First-principles data

Within r²SCAN+rVV10, the reaction [C5H7O2]* + WF6 → F* + [C5H7O2]WF5 at a full inhibitor layer of acetylacetone (enol) (bound by Hacac + NH2* → C5H7O2* + NH3; 3.4 per nm²) on amorphous Si3N4 with surface densities of 4.3 NH2 and 4.3 NH per nm² (1.16 nm² cell) (remark: an unconfirmed saddle; one patch of a glass that a learned potential made; the slab has a lower form) is found to have a Bader net atomic charge of the reacting Si at the saddle point of 3.12 e, a Bader net atomic charge of the reacting O at the saddle point of -1.21 e, a Bader net atomic charge of the reacting W at the saddle point of 3.29 e and a Bader net atomic charge of the reacting F at the saddle point of -0.69 e.

Within r²SCAN+rVV10, the reaction SiMe3* → SiMe2* + Me* (further dissociation; following SiMe3(NMe2) → SiMe3* + NMe2*; the grafted Si is bonded to three Mo of the surface) on bare Mo(110) facet (1.12 nm² cell) is found to have a Bader net atomic charge on the reacting Si atom, transition state of 1.47 e and a Bader net atomic charge on the reacting C atom, transition state of -0.57 e.

Within r²SCAN+rVV10, the reaction OH* + BuSH → SBu* + H2O (BuSH = butanethiol) on methylated amorphous SiO2 (a model of SiOCH), with 2.8 Si-CH3 and 1.4 OH per nm² (1.45 nm² cell) (remark: one patch of a glass that a learned potential made; the slab may have a lower form) is found to have a Bader net atomic charge of the reacting Si at the saddle point of 3.27 e, a Bader net atomic charge of the reacting O at the saddle point of -1.33 e, a Bader net atomic charge of the reacting S at the saddle point of -0.62 e and a Bader net atomic charge of the reacting H at the saddle point of 0.54 e.

The reaction SiMe2(C2H4CF3)(NMe2) → SiMe2(C2H4CF3)* + NMe2* (SiMe2(C2H4CF3)(NMe2) = (dimethylamino)dimethyl(3,3,3-trifluoropropyl)silane) on clean (110) facet of W (1.13 nm² cell) was studied in r²SCAN+rVV10 (remark: crowded by its periodic images), where its Bader net atomic charge of the reacting Si at the saddle point equals 2.17 e and its Bader net atomic charge of the reacting N at the saddle point equals -1.30 e.

Within r²SCAN+rVV10, the reaction Si(nPr)Cl3 → SiC3H7* + Cl* + Cl* + Cl* (Si(nPr)Cl3 = trichloro(propyl)silane) on bare Ru(0001) (1.01 nm² cell) is found to have a Bader net atomic charge of the reacting Si at the saddle point of 2.76 e.

The reaction PH2* → PH* + H* (decomposition of an adsorbed fragment; the group's H moves to a surface Si atom that is two bonds from its site) at two neighbouring atoms of a step's edge (Si-PH2 and bare Si) on otherwise H-covered 4H-SiC(000-1) with bilayer steps (2.62 nm² cell) was studied in r²SCAN+rVV10, where its Bader net atomic charge on the reacting Si atom, transition state equals 2.42 e, its Bader net atomic charge on the reacting P atom, transition state equals -0.06 e and its Bader net atomic charge on the reacting H atom, transition state equals -0.28 e.

Within r²SCAN+rVV10, the reaction RuCpEt(CO)2 → Ru(C5H5)Et(CO)* + CO* (RuCpEt(CO)2 = dicarbonyl(cyclopentadienyl)(ethyl)ruthenium) on clean TiSi2(001) with the C54 structure (1.57 nm² cell) (remark: other bonds change too; the slab has a lower form) is found to have a Bader net atomic charge of the reacting Si at the saddle point of 0.29 e, a Bader net atomic charge of the reacting Ru at the saddle point of 0.44 e and a Bader net atomic charge of the reacting C at the saddle point of -0.90 e.

Within r²SCAN+rVV10, the reaction O-H* + SiH4 → O-SiH3* + H2 (first ligand exchange) on hydroxyl-covered α-Al2O3(0001) surface bearing 15.3 bridging OH groups nm⁻² (1.37 nm² cell) is found to have a Bader net atomic charge on the reacting Si atom, transition state of 2.90 e.